* HfZrO4 (Pc), C on O's site, an ordered alloy, in its lowest form at each charge: r²SCAN (remark: not checked against measurements) lowest of the three principal elastic dipole components, charge +2, Fermi level pinned to the VBM (positive = lattice dilation) 3.0 eV, elastic dipole P_mid (intermediate eigenvalue, positive for outward expansion of the crystal), charge +2, E_F = VBM 6.1 eV, highest principal component of the elastic dipole tensor, P_max (charge state +2, Fermi level at the valence band maximum, positive for expansion of the host) 11.8 eV
* HF(ads) on RuAl(100) with Al termination: rev-vdW-DF2 (remark: this method missed its lab check; some starts fell apart, so it may be short-lived) ΔE_ads (negative for stable adsorption) -0.32 eV
* wurtzite ZnO with Ca on 25% of the cation sites, (0001) film at -1% biaxial strain, one quasi-random Zn36Ca12O48 cell, single domain: r2SCAN+rVV10 (remark: this method missed its lab check) d33,eff of a clamped film along the film normal 11.52 pm/V
* ZrO₂ (polar orthorhombic Pca2₁) doped with Y on 6.25% of the cation sublattice and charge-balanced by vacancies on 1.56% of O sites, (001)-oriented film at +1% biaxial strain, single Zr₃₀Y₂O₆₃ special quasirandom structure, lowest unconstrained polarization-switching path found for 32 formula units: PBEsol (remark: not checked against measurements) polarisation switching barrier 18.3 meV per formula unit
* amorphous In-Ga-Zn oxide (In:Ga:Zn = 1:3:2), Zn atom (bonded to 4 O; 3.77 Å from the defect) (the higher in coupling of 2 such) at an O vacancy holding two H (charge 0; as two H on metals; the missing O was bonded to 2 Ga and 1 Zn; nearest metals Ga at 1.7 Å, Zn at 2.0 Å, Ga at 2.0 Å, Ga at 3.1 Å and In at 3.4 Å): LAK on r2SCAN geometries (remark: such values missed their lab check; a learned potential made the glass) ⁶⁷Zn quadrupole coupling constant (C_Q) 23.2 MHz
* amorphous SiO2 with 4.1 OH per nm², O atom (in C4H11OSi; bonded to C and Si; accepting an H bond from O) of the adsorbed product of the step O-H* + SiMe3(OEt) → O-SiMe2(OEt)* + CH4, coverage 0.69 per nm²: PBEsol ΔSCF on r2SCAN+rVV10 geometries (remark: not checked against measurements; one small patch, and a learned potential made the glass; the surface is metastable, as it has a lower form; the product may have lower forms) core-level O 1s binding-energy shift (relative to O bonded to C and Si in gaseous SiMe3(OEt)) 0.59 eV
* gas-phase dissociative ionization e⁻ + Mg(EtCp) → Mg⁺ + EtCp + 2 e⁻: CCSD(T)//ωB97X-D3(BJ) (remark: not checked against measurements) thermochemical threshold at 0 K 9.53 eV
* slab model of the tetragonal Hf₀.₅Zr₀.₅O₂ (101) surface (P42/nmc, free-standing, 6 cation layers), indexed on a 3.6 × 3.6 × 5.2 Å cell, Hf and Zr in alternate planes, bare, doped with 1 La for Hf and 1 interstitial H per 45 Å² cell, dopants in the outermost cation layer: r2SCAN+rVV10 (remark: not checked against measurements; the k-mesh can miss a band edge) IP (surface near the dopants) 5.90 eV, ionization energy at the surface far from the dopants 7.15 eV, electron affinity (EA) at the face closest to the dopants 1.57 eV, electron affinity χ on the far side of the film 2.81 eV, theoretical band gap (counting any surface states) 4.3 eV